We ran r²SCAN+rVV10 on the reaction [C2H6N]* + Mo(PhEt)2 → [C2H6N]Mo(PhEt)* + PhEt (Mo(PhEt)2 = bis(ethylbenzene)molybdenum) at a full inhibitor layer of bis(dimethylamino)dimethylsilane (bound by SiMe2(NMe2)2 → SiC4H12N* + C2H6N*; 1.1 per nm²) on clean TiN(100) (1.78 nm² cell) (remark: not checked against measurements; a structure isn't fully relaxed; from a constrained structure, not a true saddle; the true top may be higher) and found that its saddle-point energy relative to the isolated reactants is 1.34 eV.

When the reaction O-H* + MoO2Cl2 → O-MoO2Cl* + HCl at a full inhibitor layer of butyltrihydroxysilane (bound by Si(nBu)(OH)3 + H* → SiC4H11O2* + H2O; 2.8 per nm²) on a-SiO$_2$ with a surface OH coverage of 4.1 per nm² (1.45 nm² cell) is calculated with HSE06-D3(BJ)//r²SCAN+rVV10 (remark: not checked against measurements; an unconfirmed saddle; one patch of a glass that a learned potential made; the slab has a lower form), the saddle-point energy relative to the isolated reactants is 0.28 eV and the reaction barrier from the adsorbed state is 1.27 eV.

When the reaction Ru(EtCp)2 → C14H17Ru* + H* (by C-H scission; Ru(EtCp)2 = bis(ethylcyclopentadienyl)ruthenium) at a full inhibitor layer of pivalic acid (bound by tBuCOOH → C5H9O2* + ½ H2; 3.4 per nm²) on clean Cu(111) surface (1.48 nm² cell) is calculated with r²SCAN+rVV10 (remark: not checked against measurements; an unconfirmed saddle; the inhibitors move aside, over an unknown barrier), the saddle-point energy relative to the isolated reactants is 1.51 eV, the reaction barrier from the adsorbed state is 2.07 eV and the E$_{TS}$(inhibited) − E$_{TS}$(uninhibited), each at its best site is 1.55 eV.

We ran r²SCAN+rVV10 on the reaction O-[C3H9Si]* + Hf(MeCp)2Me2 → O-Hf(MeCp)2Me* + [C3H9Si]Me (Hf(MeCp)2Me2 = dimethylbis(methylcyclopentadienyl)hafnium) at a full inhibitor layer of (dimethylamino)trimethylsilane (bound by SiMe3(NMe2) + H* → SiC3H9* + C2H7N; 2.5 per nm²), less one molecule per cell, on a-HfO$_2$ with a surface OH coverage of 6.7 per nm² (1.19 nm² cell) (remark: not checked against measurements; a higher saddle may lie on the way; an unconfirmed saddle; one patch of a glass that a learned potential made) and found that its saddle-point energy relative to the isolated reactants is 2.30 eV and its reaction barrier from the adsorbed state is 3.36 eV.

When the reaction O-H* + MoO2Cl2 → O-MoO2Cl* + HCl at a full inhibitor layer of ethanol (bound by EtOH + OH* → C2H5O* + H2O; 5.4 per nm²) on a-Al$_2$O$_3$ with a surface OH coverage of 7.2 per nm² (1.11 nm² cell) is calculated with rev-vdW-DF2//r²SCAN+rVV10 (remark: not checked against measurements; one patch of a glass that a learned potential made; the slab has a lower form), the saddle-point energy relative to the isolated reactants is -0.05 eV, the reaction barrier from the adsorbed state is 0.60 eV, the reaction energy before product desorption, relative to the separated reactants is -0.09 eV and the reaction energy from the separated reactants to the separated products is -0.39 eV.

We ran optB88-vdW//r²SCAN+rVV10 on the reaction Mo(cht)(CO)3 → Mo(cht)(CO)2* + CO* (Mo(cht)(CO)3 = tricarbonyl(cycloheptatriene)molybdenum) at a full inhibitor layer of 3-hexyne (bound by hexyne → C6H9* + ½ H2; 3.4 per nm²), less one molecule per cell, on clean W(110) surface (1.48 nm² cell) (remark: not checked against measurements; from a constrained structure, not a true saddle; the top may be a constrained point on the way into the layer) and found that its saddle-point energy relative to the isolated reactants is -0.20 eV and its E$_{TS}$(inhibited) − E$_{TS}$(uninhibited), each at its best site is 4.62 eV.

When the reaction O-H* + MoO2Cl2 → O-MoO2Cl* + HCl at a full inhibitor layer of butanal (bound by butanal + H* → C4H9O*; 3.0 per nm²), less one molecule per cell, on hydroxylated monoclinic ZrO2(-111), with 4.5 bridging OH per nm² (1.33 nm² cell) is calculated with r²SCAN+rVV10 (remark: not checked against measurements; from a constrained structure, not a true saddle; the products lie above the transition state), the saddle-point energy relative to the isolated reactants is -1.42 eV and the E$_{TS}$(inhibited) − E$_{TS}$(uninhibited), each at its best site is 0.75 eV.

We ran r²SCAN+rVV10 on the reaction N-H* + Hf(OtBu)4 → N-Hf(OtBu)3* + tBuOH (Hf(OtBu)4 = tetrakis(tert-butoxo)hafnium) at a full inhibitor layer of acetic acid (bound by AcOH + NH2* → C2H3O2* + NH3; 4.3 per nm²), less one molecule per cell, on amorphous Si3N4 with 4.3 NH2 and 4.3 NH per nm² (1.16 nm² cell) (remark: not checked against measurements; its edge-sharing tetrahedra may be unusually reactive; one patch of a glass that a learned potential made; the slab has a lower form) and found that its saddle-point energy relative to the isolated reactants is 0.89 eV, its E$_{TS}$(inhibited) − E$_{TS}$(uninhibited), each at its best site is 1.87 eV, its reaction energy before product desorption, relative to the separated reactants is 0.74 eV and its reaction energy from the separated reactants to the separated products is 0.61 eV.